Computed values

| compound | case | functional | remark | result |
|---|---|---|---|---|
| bare β-Si3N4(0001) | C atom (in C6H18N3Si; bonded to 2 H and N, and to Si of the surface) of reacted SiH(NMe2)3 (split into C6H18N3Si (on N and Si) and H (on N)), coverage 0.67 per nm² | r2SCAN ΔSCF on r2SCAN+rVV10 geometries | not checked against measurements; the surface is metastable, as it has a lower form; other products may be lower | C 1s core-electron binding energy shift (ΔCEBE) from C attached to 3 H and one N in gaseous (Me2N)3SiH -0.83 eV; initial-state contribution to the C 1s core-level shift relative to C bonded to 3 H and N in gas-phase SiH(NMe2)3 0.83 eV; ΔEFS(C 1s) relative to C bonded to 3 H and N in gaseous SiH(NMe2)3 -1.66 eV |
| clean Σ9 (114)[11̄0] symmetric tilt boundary of fcc Cu | 54-site bicrystal, 2.5 Å wide at its narrowest, GBs every 12 Å, 450 eV basis cutoff, strained along the GB normal at 0 K with lateral lattice constants fixed, ε = 0 at the pristine bicrystal length, positive = tensile | RPBE | a lower structure of the boundary may exist; the cell's two boundaries interact; a rearranged structure's, as it has already given way in part | σn at ε = 9% 9.2 GPa; σn at ε = 12% 11.5 GPa; σn at ε = 15% 13.2 GPa; σn at ε = 16.5% 13.8 GPa |
| isolated Al₂O₃(010) slab of 10 cation layers built from the θ phase (C2/m) | indexing cell 11.8 Å × 2.9 Å × 5.6 Å, H₂O uptake of 6 per 64 Å² per side | r2SCAN+rVV10 | not checked against measurements | out-of-plane distance between metal-ion layers 1 and 2, numbered from each free surface and averaged over the two 1.472 Å; out-of-plane distance between metal-ion layers 2 and 3, numbered from each free surface and averaged over the two 1.441 Å; out-of-plane distance between metal-ion layers 3 and 4, numbered from each free surface and averaged over the two 1.462 Å; out-of-plane distance between metal-ion layers 4 and 5, numbered from each free surface and averaged over the two 1.443 Å; out-of-plane distance between metal-ion layers 5 and 6, numbered from each free surface and averaged over the two 1.459 Å |
| N on O's site near the interface of SiO2 on the polar faces of Al0.25Ga0.75N | 2.5 Å into the amorphous SiO2 from interface 2, the N face, (000-1), of Al0.25Ga0.75N against SiO2, at a site bonded to 2 Si | DFT-r2SCAN | one site in one model; includes a wider rearrangement of the stack; not converged with the cell's size; the same calculation in HSE06 missed its lab check | +2/+1 trap level above the Al₀.₂₅Ga₀.₇₅N valence band edge 0.19 eV |
| the gas-phase ligand exchange ScHCl2 + BH3 → ScH2Cl + BH2Cl | - | collision-limit rate theory on ωB97M-V//ωB97X-D3(BJ) | not checked against measurements; no saddle was found, and the real rate may be far lower; the pair may be trapped as a complex | log10 k∞ at 100 °C (upper limit, k∞ in cm³ molecule⁻¹ s⁻¹) -26.1; log10 k∞ at 200 °C (upper limit, k∞ in cm³ molecule⁻¹ s⁻¹) -22.4; log10 k∞ at 300 °C (upper limit, k∞ in cm³ molecule⁻¹ s⁻¹) -19.9; log10 k∞ at 400 °C (upper limit, k∞ in cm³ molecule⁻¹ s⁻¹) -18.2 |
| a 3-atom Co cluster on α-cristobalite SiO2(101) with 4.9 Cl per nm² | lowest heaped or upright form | r2SCAN+rVV10 | may include a change of the surface itself | minimum Co–Co distance within the cluster 2.25 Å; min. distance to a surface oxygen atom 1.98 Å; cluster net charge from Bader analysis 0.50 e; net Hirshfeld spin moment of the cluster 5.2 μB; E_adh, frozen free-cluster reference (positive = bound) 1.00 eV |
| p-OSG (SiCOH) with 2 CH3 per 3 Si (cell composition Si₂₇C₁₈O₄₅H₅₄) | reaction Si-CH3 + HBr → Si-Br + CH4 of one molecule with one Si-CH3 bond, one typical bond, r = 1.84 Å, θ(Si–C–X) = 110°/110°/112°, nearest neighbors of attacked Si: 3 O and 1 C, of leaving C: 3 H and 1 Si | PBE0-D3(BJ) on r2SCAN+rVV10 geometries | the same calculation in r2SCAN+rVV10 missed its lab check on reaction energies; the glass is a bond-switching model | ΔE_rxn (vs. free molecule + empty glass, by-product removed to the gas phase, negative = favourable) -0.95 eV |
| CH3C(CH3)NCCHN adsorbed on Co/Si-terminated CoSi2(110) | - | RPBE//rev-vdW-DF2 | the same calculation in rev-vdW-DF2 missed its lab check | energy of formation from CH₄(g), NH₃(g) and H₂(g) 6.98 eV |